Simulation summary

We ran PET-OMat-S (machine-learned potential) on a neutral Ca vacancy in CaTcF6 in Fm-3m (32-atom cell, from the pure elements) and found that its formation enthalpy is 8.95 eV. When a neutral vacant Sr site (Va_Sr) in Au2Pd3Sr in P6/mmm (vs. pure elements, 36 atoms/cell) is calculated with hybrid DFT (HSE06) (remark: doubtful: it includes the strain energy of another functional's geometry), the formation enthalpy is 4.66 eV. We ran r2SCAN+rVV10 on a neutral vacant P site (Va_P) in Pb3Zr5P in P63/mcm (vs. pure elements, 36 atoms/cell) and found that its formation enthalpy is 2.56 eV. When a neutral Si vacancy (site 5 of 6) in SnSi3 in P1 (32-atom cell, Si-rich) is calculated with SevenNet-0 (machine-learned potential), the formation enthalpy is 1.24 eV. When a neutral Nb-on-W antisite in Nb4WC2N3 in P-6m2 (40-atom cell, from the pure elements) is calculated with DFT-PBEsol, the formation enthalpy is -1.83 eV. We ran hybrid DFT (HSE06) on a neutral vacant Sc site (Va_Sc) in Sc2CaSiN4 in Cmcm (vs. pure elements, 48 atoms/cell) (remark: doubtful: it includes the strain energy of another functional's geometry) and found that its formation enthalpy is 11.00 eV. When neutral P on the Ga site (P_Ga) (site 4 of 4) in Al2Ga4N5P in Cm (vs. pure elements, 36 atoms/cell) is calculated with DFT (LDA) (remark: doubtful: it includes the strain energy of another functional's geometry), the formation enthalpy is 3.44 eV. When neutral Ge on the Pd site (Ge_Pd) in PdPtGe4 in R-3m (vs. pure elements, 24 atoms/cell) is calculated with DFT (r2SCAN), the formation enthalpy is 1.92 eV. We ran SevenNet-0+D3(BJ) (machine-learned potential) on a neutral Se-on-W antisite (next to 6 S) in WMoSSe3 in P-6m2 (36-atom cell, from the pure elements) (remark: doubtful) and found that its formation enthalpy is 3.78 eV. We ran MACE-MPA-0 (machine-learned potential) on neutral W on the Sn site (W_Sn) (next to 5 S and 1 Se) in Sn3WS5Se3 in Cm (vs. pure elements, 24 atoms/cell) and found that its formation enthalpy is -0.30 eV. When neutral Se on the S site (Se_S) (site 1 of 2) in PtY8Se3S4 in R-3m (vs. pure elements, 64 atoms/cell) is calculated with DFT-PBEsol, the formation enthalpy is 0.45 eV. When a neutral Nb-on-Zr antisite in HfZrNb2N4 in P3m1 (32-atom cell, from the pure elements) is calculated with PET-OMat-S (machine-learned potential), the formation enthalpy is 1.33 eV. When neutral interstitial H (H_i) in AlZnCuBa in R3m (vs. pure elements, 32 atoms/cell) is calculated with DFT (r2SCAN), the formation enthalpy is -0.75 eV. We ran DFT (r2SCAN) on neutral interstitial In (In_i) in In2Sc6N in Fm-3m (vs. pure elements, 36 atoms/cell) and found that its formation enthalpy is 2.86 eV. We ran SevenNet-0 (machine-learned potential) on neutral vanadium on the Nb site in WVNb2 in P4/mmm (vs. pure elements, 32 atoms/cell) (remark: not the ground state) and found that its formation enthalpy is 0.13 eV. When a neutral Cd vacancy (site 3 of 3) in Cd3Zn3SSe5 in P3m1 (36-atom cell, from the pure elements) is calculated with DFT (r2SCAN), the formation enthalpy is 3.44 eV. We ran AM05 on neutral Se on the S site (Se_S) (site 1 of 3) in Al2Zn3S5Se in R3 (vs. pure elements, 33 atoms/cell) (remark: doubtful: it includes the strain energy of another functional's geometry) and found that its formation enthalpy is 0.43 eV. When a neutral vacant Te site (Va_Te) in BiBa4TeO in Cmcm (vs. pure elements, 28 atoms/cell) is calculated with r2SCAN+SOC (remark: doubtful: it includes the strain energy of another functional's geometry), the formation enthalpy is 4.61 eV. We ran hybrid DFT (HSE06) on neutral vanadium on the Ni site (site 1 of 3) in Ni7V in P-6m2 (Ni-rich environment, 24 atoms per supercell) (remark: doubtful: it includes the strain energy of another functional's geometry) and found that its formation enthalpy is -2.79 eV. When a neutral vacant Sn site (Va_Sn) (next to 1 C) in Sn3Si3CGe5 in Cm (vs. pure elements, 36 atoms/cell) is calculated with r2SCAN-L (remark: doubtful: it includes the strain energy of another functional's geometry), the formation enthalpy is 2.18 eV. We ran PET-MAD-S 1.6 (machine-learned potential) on a neutral vacant Ga site (Va_Ga) (next to 2 Ga, 6 Zn and 4 Zr) in Ga3Zn3Zr2 in Pmmm (vs. pure elements, 32 atoms/cell) and found that its formation enthalpy is 1.68 eV. We ran r2SCAN+SOC on a neutral vacant Pt site (Va_Pt) (site 3 of 3) in NiPt5Ge4 in Amm2 (vs. pure elements, 30 atoms/cell) (remark: doubtful: it includes the strain energy of another functional's geometry) and found that its formation enthalpy is 1.00 eV. When a neutral vacant Ta site (Va_Ta) in Cu2TaTiGe4 in P4mm (vs. pure elements, 32 atoms/cell) is calculated with mBEEF (remark: doubtful: it includes the strain energy of another functional's geometry), the formation enthalpy is 2.16 eV. We ran SG4 on a neutral vacant Ge site (Va_Ge) (site 2 of 4) in ordered Sn0.125Ge0.875 in P-4m2 (Ge-rich environment, 32 atoms per supercell) (remark: doubtful: it includes the strain energy of another functional's geometry) and found that its formation enthalpy is 1.53 eV. When a neutral vacant N site (Va_N) in CaSrNI in P63mc (vs. pure elements, 32 atoms/cell) is calculated with DFT (r2SCAN), the formation enthalpy is 3.48 eV. We ran PET-OMat-S (machine-learned potential) on a neutral vacant P site (Va_P) (site 1 of 3) in Y6P5As in C2/m (vs. pure elements, 36 atoms/cell) and found that its formation enthalpy is 2.95 eV. When a neutral vacant F site (Va_F) in RhCdF6 in R-3 (vs. pure elements, 32 atoms/cell) is calculated with DFT (r2SCAN), the formation enthalpy is 3.20 eV. We ran DFT-PBEsol on a neutral In vacancy (next to 1 N) in In6NPSb4 in Pmm2 (24-atom cell, from the pure elements) and found that its formation enthalpy is 2.43 eV. We ran mBEEF on a neutral Cu interstitial in Au8CuIn2 in Immm (33-atom cell, from the pure elements) (remark: doubtful: it includes the strain energy of another functional's geometry) and found that its formation enthalpy is 0.23 eV. We ran MS0 on a neutral O vacancy (site 4 of 6) in LaTa3O9 in Pnma (52-atom cell, from the pure elements) (remark: doubtful: it includes the strain energy of another functional's geometry) and found that its formation enthalpy is 5.47 eV. We ran SCAN+rVV10 on a neutral vacant Te site (Va_Te) (site 4 of 9) in Bi3Sc2SbTe9 in P1 (vs. pure elements, 30 atoms/cell) (remark: doubtful: it includes the strain energy of another functional's geometry) and found that its formation enthalpy is 1.47 eV. We ran DFT-PBEsol on a neutral vacant Ta site (Va_Ta) in CoIrTa4 in P4/mcc (vs. pure elements, 24 atoms/cell) and found that its formation enthalpy is 3.68 eV.